Crystal & Symmetry & System & Functional & Remark & Result \\
\hline
LaCu3Fe4O12 & Im-3 & - & r2SCAN+U & - & density 6.04 g/cc; decomposition energy ΔEd (compound minus competing phases) -3 meV per atom \\
HfO₂Sc & P-3m1, trigonal & - & DFT (r2SCAN) & - & compression modulus 179 GPa \\
Co2NiGe3 & Cmmm & - & DFT (r2SCAN) & - & G-modulus 92 GPa; Young's modulus 233 GPa \\
Fe4Al3 & I4/mmm & - & DFT (r2SCAN) & - & density 5.67 g/cc; decomposition energy ΔEd (compound minus competing phases) 38 meV per atom; cohesive energy per atom 4.40 eV per atom; electronic density of states at the Fermi level N(EF) 0.33 per eV per atom \\
(1 0 1) MoP₂S surface & P-1, triclinic & - & DFT (r2SCAN) & - & E_surf 0.62 J/m2 \\
Cd₂Nb₂O₇ & Ima2, orthorhombic & - & DFT (r2SCAN) & - & net magnetization 0.00 μB/atom \\
(1 1 1) Os₂TaZr surface & Fm-3m, cubic & - & DFT (r2SCAN) & - & E_surf 2.38 J/m2 \\
CdNiSi2O6 & C2/c & - & r2SCAN+U & - & computed minimum vertical gap between the valence and conduction bands 3.32 eV \\
Ni₂₂Y₇ & Fm-3m, cubic & - & DFT (r2SCAN) & - & site magnetic moment (max.) 0.48 Bohr magnetons; μ_0M_s 0.12 T; absolute value of the spin polarization at EF 14 %; magnetic energy difference ΔE = E_other − EFM (lowest-energy other order) 13 meV per magnetic atom \\
C₄CeNb₂Ta & R-3m, rhombohedral & - & DFT (r2SCAN) & - & compression modulus 259 GPa \\
CuMg8Mn7O24 & P-1 & - & r2SCAN+U & the magnetic order is undecided & site magnetic moment (max.) 2.63 Bohr magnetons; μ_0M_s 0.60 T; magnetic energy difference ΔE = E_other − EFM (lowest-energy other order) -5 meV per magnetic atom \\
BaCu₂O₄ & Imma, orthorhombic & - & r2SCAN+U & - & density 4.96 g/cc \\
HfPt₈ & I4/mmm, tetragonal & - & DFT (r2SCAN) & - & net magnetization 0.00 μB/atom \\
ClGdPd₁₅Se₃₁ & P1, triclinic & - & r2SCAN+rVV10 & - & volume 22.3 A^3/atom \\
CaLiMg₃N₄Y & P3m1, trigonal & - & r2SCAN+rVV10 & - & volume 12.5 A^3/atom \\
Sr2FeTiO6 & I4/m & (211) surface & DFT (r2SCAN) & - & E_surf 1.01 J/m2 \\
Al₃₂AsP₃₁ & P-43m, cubic & - & an optimally tuned hybrid (PBE-based) & - & tuned fraction of short-range exact exchange 29.9 %; spread of the WF selected for tuning 2.66 Å² \\
BaNb₂Sc₄Te₄ & P4/mmm, tetragonal & - & r2SCAN+rVV10 & - & site magnetic moment (max.) 0.96 Bohr magnetons; μ_0M_s 0.00 T; absolute value of the spin polarization at EF 0.00 %; magnetic energy difference ΔE = E_other − EFM (lowest-energy other order) -63 meV per magnetic atom \\
NNi₂ & P4₂/mnm, tetragonal & - & DFT (r2SCAN) & - & formation energy from the elements 0.22 eV per atom \\
Ba5Ge2N6 & C2/m & - & r2SCAN+rVV10 & - & density 5.77 g/cc; decomposition energy ΔEd (compound minus competing phases) 72 meV per atom; cohesive energy per atom 4.41 eV per atom \\
(0 0 1) ordered ZrGe₀.₇₅Si₀.₂₅ surface & Pmm2, orthorhombic & - & RPBE & - & RPBE adsorption energy of N 0.27 eV \\
double perovskite AlO₆SbSr₂ & - & - & hybrid DFT (HSE06) & - & computed minimum vertical gap between the valence and conduction bands 4.13 eV \\
(0001) H₄MoN₄W surface & P-6m2, hexagonal & - & r2SCAN+rVV10 & - & semilocal ionization energy 2.82 eV; electron affinity (semilocal DFT) 1.00 eV \\
(0 1 0) epsilon1-Cu₃Ge surface & - & slab: large & DFT (r2SCAN) & - & energy of hydrogen adsorption with the regularized-restored SCAN (r²SCAN) functional -0.38 eV; E_ads of CH₃ (r2SCAN) 0.84 eV; r2SCAN adsorption energy of H relative to that of CH₃ -1.21 eV \\